DFT results

Task: estimate the r²SCAN result for AcIr2P2 (#129).
Answer: net magnetic moment μ 0.00 μB/atom

Task: estimate the HSE06 result for Li2HgO2 (#70).
Answer: net magnetic moment μ 0.00 μB/atom

Task: estimate the PBE+D3 result for SiTe4 (#166).
Answer: net magnetic moment μ 0.00 μB/atom

Q: What does r²SCAN give for Sr3Ti2Ge3O11 (Cmmm)?
A: The net magnetic moment μ is 0.00 μB/atom.

Q: What does r2SCAN+U give for VF2 (vanadium difluoride) (#162) (remark: the magnetic order is undecided)?
A: The net magnetic moment μ is 0.33 μB/atom.

Q: What does r2SCAN+rVV10 give for AgCd2InSe4 (#82)?
A: The net magnetic moment μ is 0.00 μB/atom.

Q: What does r²SCAN give for Hf2NiAsP (#194)?
A: The net magnetic moment μ is 0.00 μB/atom.

Task: estimate the r2SCAN+U result for MnVO(PO4) (#15) (remark: the magnetic order is undecided).
Answer: net magnetic moment μ 0.88 μB/atom

Q: What does r²SCAN give for Zr8O (P-3m1)?
A: The net magnetic moment μ is 0.00 μB/atom.

Task: estimate the r2SCANh result for La3Ti2N5I2 (#139).
Answer: net magnetic moment μ 0.00 μB/atom

Q: What does r2SCAN+rVV10 give for K2PtBr6 (dipotassium hexabromoplatinate) (#87)?
A: The net magnetic moment μ is 0.00 μB/atom.

Task: estimate the r2SCAN+rVV10 result for Ca2AuSb (Fm-3m).
Answer: net magnetic moment μ 0.00 μB/atom

Q: What does r²SCAN give for RbRu2P2 (#139)?
A: The net magnetic moment μ is 0.00 μB/atom.

Q: What does rev-vdW-DF2 give for Cs2TaCl6 (Fm-3m)?
A: The net magnetic moment μ is 0.11 μB/atom.

Task: estimate the r²SCAN result for KCd4As3 (R-3m).
Answer: net magnetic moment μ 0.00 μB/atom

Task: estimate the r²SCAN result for K2LiScSb2 (#21).
Answer: net magnetic moment μ 0.00 μB/atom

Task: estimate the r2SCAN+rVV10 result for K2S3O10 (C2).
Answer: net magnetic moment μ 0.00 μB/atom

Task: estimate the r²SCAN result for Na2CuIr2S5 (R3m).
Answer: net magnetic moment μ 0.00 μB/atom

Q: What does r²SCAN give for TlTaS3 (R3m)?
A: The net magnetic moment μ is 0.00 μB/atom.

Q: What does r2SCAN+U give for BeMnCl4 (#63)?
A: The net magnetic moment μ is 0.00 μB/atom.

Task: estimate the r²SCAN result for ZrTaNi2P2 (#31).
Answer: net magnetic moment μ 0.00 μB/atom

Task: estimate the r2SCAN+D3 result for NOCl2 (#4).
Answer: net magnetic moment μ 0.00 μB/atom

Q: What does PBE give for Li5Sn (#63)?
A: The net magnetic moment μ is 0.00 μB/atom.

Q: What does r²SCAN give for PrMn2Sb3O12 (#3) (remark: 4f moments left out)?
A: The net magnetic moment μ is 0.00 μB/atom.